compound  space group  system  theory  remark  result
amorphous In-Ga oxide (In:Ga = 1:5)  -  O atom (bonded to 3 Ga; to 4 Ga without the defect; 2.50 Å from the defect) at interstitial H (charge -1; as a hydroxyl; nearest metals Ga at 2.5 Å, Ga at 2.5 Å, Ga at 2.6 Å, Ga at 2.6 Å and Ga at 3.0 Å)  DFT-r2SCAN  not checked against measurements; a learned potential made the glass; metals trap two of the electrons, and in HSE06 such forms are almost never as stable as charge +1; without the cell's charged background, about 0.2 eV higher per unit of positive charge; with the core hole its sign may differ  initial-state O 1s core-level shift (CLS) from the mean O binding energy in the defect-free film -0.58 eV; initial-state oxygen 1s core-electron binding energy minus that of the same atom without the defect -0.85 eV
Ca/Mo co-substituted Pca2₁ HfO2 (Ca on 3.12% of cation sites, Mo on 3.12% of cation sites)  -  zero stress, one Hf30CaMoO64 special quasirandom structure (SQS)  r2SCAN+rVV10  -  average clamped static dielectric constant 22.2; static dielectric constant along the long a axis at fixed strain 19.8; strain-clamped static dielectric constant εbb 23.8; εc at fixed strain (static, polar axis) 23.0
reaction Ru(dmbd)(CO)3* → Ru(dmbd)(CO)2* + CO* on Ru(10-15)  -  dmbd: 2,3-dimethylbutadiene  harmonic transition-state theory on optB88-vdW//rev-vdW-DF2  the same calculation in rev-vdW-DF2 missed its lab check on barriers; an earlier saddle may be higher; it probably has a faster way to split  lg(k_fwd/s⁻¹) at 200 °C 11.7; lg(k_fwd/s⁻¹) at 300 °C 11.7; lg(k_fwd/s⁻¹) at 400 °C 11.8
C  Fd-3m  Mg on C's site, net spin 2 μB at charge 0 and 1 μB at charge -1  HISS  such values missed their lab check  photoluminescence linewidth at 0 K for recombination of a conduction-band electron with the defect in charge state 0 0.30 eV; emission linewidth at 0 K for hole capture by the -1 charge state 0.28 eV
rutile SnO2  P42/mnm  N on O's site next to N on O's site, charge -1, spin 1/2, about Cs symmetry, nucleus: Sn with 1 N at 2.01 Å and 5 O at 2.09 to 2.10 Å, 3.57 Å from the atom with the most spin  r2SCAN on HSE06 geometries  the isotropic part lacks core polarization  Fermi contact term of the ¹¹⁹Sn hyperfine interaction 45.5 MHz; ¹¹⁹Sn dipolar hyperfine coupling T (A∥ = a_iso + 2T) 1.11 MHz
m-hafnium dioxide  -  Sn-La pair (SnHf–LaHf), charge 0, spin 1/2, about C1 symmetry, nucleus: Sn with 6 O at 2.00 to 2.13 Å, part of the defect, 2.79 Å from the atom with the most spin  r2SCAN on HSE06 geometries  -  atomic spin population (Voronoi partitioning) -0.004 electrons
HCO adsorbed on Mo(110) already carrying 6.2 Br adatoms per square nanometre  -  surface cell area 1.12 nm²  optB88-vdW//rev-vdW-DF2  the same calculation in rev-vdW-DF2 missed its lab check on clean surfaces  E_form (ref. CH4(g), H2O(g), H2(g)) 0.53 eV; change in adsorption energy relative to the clean surface (positive = weaker binding) 0.38 eV
bare (111)-oriented copper surface  -  Si atom (bonded to 3 O and C) of intact adsorbed SiMe(OMe)3, coverage 1.14 × 10¹⁴ cm⁻²  r2SCAN ΔSCF on r2SCAN+rVV10 geometries  not checked against measurements; the hole is probably overscreened in this small cell  core-level Si 2p3/2 binding-energy shift (relative to Si bonded to 3 O and C in gaseous SiMe(OMe)3, after adding the adsorbate-free surface's work function) 0.27 eV; final-state (screening) part of the Si 2p3/2 shift (relative to Si bonded to 3 O and C in gaseous SiMe(OMe)3, after adding the adsorbate-free surface's work function) -1.68 eV
CuCl (110)  -  ligand transfer Cl* + Zn(CH3)2 → CH3* + ZnCl(CH3), which hands CH3 to a top Cu atom (originally bonded to 3 Cl), 1.60 nm² surface cell  r2SCAN+rVV10  not checked against measurements; the whole slab distorted, so it may not be the real surface  E_ads before reaction (negative = bound) -0.89 eV; E(adsorbed products) − E(separated reactants) -0.53 eV; energy change of reaction at infinite separation of reactants and products, using the lowest-energy form of the surface found 0.06 eV
amorphous mixed oxide of indium, gallium and zinc in the atomic proportions 1:3:6  -  Zn atom (bonded to 4 O; 3.64 Å from the defect) at interstitial H (charge -1; as a hydroxyl; nearest metals Ga at 2.5 Å, Zn at 2.5 Å, In at 3.0 Å, In at 3.0 Å and Ga at 3.0 Å)  DFT-r2SCAN  such values missed their lab check; a learned potential made the glass; it may ionize in a larger cell; metals trap two of the electrons, and in HSE06 such forms are almost never as stable as charge +1; the sign means little, as η is near 1  ⁶⁷Zn NMR quadrupolar coupling parameter C_Q -12.7 MHz; asymmetry parameter η of the electric field gradient tensor 0.91
rocksalt-structured SrO/BaO superlattice with (111) interfaces  -  (m, n) = (3, 1) cation planes, relaxed to stress σ = 0, SG R-3m, pc axes a ≤ b ≤ c, single domain, T = 0 K, const. strain  DFT-PBEsol  not checked against measurements  average static permittivity ⟨εs⟩ 27.1; static εr normal to the layers 25.6; a-axis static dielectric constant 27.1; static relative permittivity along the b axis 27.1; c-axis static κ 27.1
O vacancy with added F near the interface of monoclinic HfO2(001) on amorphous SiO2  -  distance to interface 1 = 0.2 Å, in m-HfO2  DFT-r2SCAN  one site in one model; the defect moves or rebonds away from this site; includes a wider rearrangement of the stack; its depth differs with its charge; the same calculation in HSE06 missed its lab check  ε(+1/-1) − E_VBM (monoclinic HfO2) 3.63 eV